Calculated properties

Calculations on a zirconium-for-boron substitution (Zr$_\text{B}$) in c-boron nitride (in the q = +1 charge state) with DFT-r2SCAN yield a d_Zr–N (4 nearest N) of 1.91 Å and a Zr–N stretching force constant for the 4 nearest N neighbors of 28.3 eV/Å².

With DFT-r2SCAN, we obtain for a zirconium-for-aluminum substitution (Zr$_\text{Al}$) in AlN (aluminum nitride) (in the q = +1 charge state) a d_Zr–N (3 nearest N) of 2.04 Å, a Zr–N stretching force constant for the 3 nearest N neighbors of 14.8 eV/Å², a d(Zr–N) for the 4th nearest N atom of 2.07 Å and a spring constant along the line from zirconium to the 4th closest nitrogen atom of 12.1 eV/Å².